Calculated properties

compound & symmetry & case & theory & remark & E$_{surf}$ [J/m^2] \\
\hline
orthorhombic CaPdIn$_{2}$ (001) surface & Cmcm, orthorhombic & 7.7 Å thin film & r²SCAN+SOC & doubtful: it includes the strain energy of another functional's geometry & 1.1 \\
UPt & Cmcm & (001) surface, 9.9 Å film & LDA & - & 1.9 \\
trigonal UCu$_{2}$As$_{2}$ (11-20) surface & P-3m1, trigonal & 4.0 Å thin film & HSE12s & doubtful: it includes the strain energy of another functional's geometry & 0.8 \\
rhombohedral Pt$_{3}$Ni$_{4}$ (11-20) surface & R-3m, rhombohedral & 4.0 Å thin film & PBEsol & - & 2.4 \\
rhombohedral Ru$_{3}$PtAl$_{4}$ (11-20) surface & R-3m, rhombohedral & 8.4 Å thin film & PET-MAD-S 1.6 (machine-learned potential) & - & 2.4 \\
orthorhombic WRh (100) surface & Pmma, orthorhombic & 6.6 Å thin film & LDA & doubtful: it includes the strain energy of another functional's geometry & 3.1 \\
BaMgPF & P4/nmm & (101) surface, 7.8 Å film & HISS+SOC & doubtful: it includes the strain energy of another functional's geometry & 0.7 \\
orthorhombic ordered Hf$_{0.5}$Ti$_{0.5}$Si$_{2}$ (110) surface & F222, orthorhombic & 4.2 Å thin film & r2SCAN & doubtful: it includes the strain energy of another functional's geometry & 1.9 \\
hexagonal CsMo$_{3}$S$_{3}$ (0001) surface & P6$_{3}$/m, hexagonal & 8.8 Å thin film & PBEsol & - & 1.0 \\
monoclinic CaZn$_{3}$Ge$_{2}$ (100) surface & C2/m, monoclinic & 14.4 Å thin film & HSE06 & doubtful: it includes the strain energy of another functional's geometry & 0.9 \\
BaMgSi & Pnma & (010) surface, 11.9 Å film & PBEsol+D3 & - & 1.1 \\
orthorhombic barium chromate(VI) & Cmcm, orthorhombic & (001) facet, 15.9 Å thin film & optB88-vdW & doubtful: it includes the strain energy of another functional's geometry & 0.4 \\